First-principles data

* In6Se7 (P21/m): Slack's formula on r²SCAN+rVV10's elastic constants lattice thermal conductivity at 300 K by Slack's formula 1.1 W/(m K)